## gaseous TiCp, name: (cyclopentadienyl)titanium
ωB97M-V//ωB97X-D3(BJ) results
remark: a ground state's spin is unsure
lowest-energy spin multiplicity: 4

## α-Si₃N₄, N-site Br (Br(N)), 6c Wyckoff site, 3 Si neighbors, mean distance 1.73 Å
r2SCAN with HSE06 band edges results
remark: the host's gap may be too narrow
transition level (+2/0) above Ev: 3.02 eV
transition level (+2/0) below Ec: 3.12 eV
acceptor level (0/-1) above Ev: 3.63 eV
acceptor level (0/-1) below Ec: 2.50 eV
double acceptor level (-1/-2) above Ev: 3.99 eV
double acceptor level (-1/-2) below Ec: 2.14 eV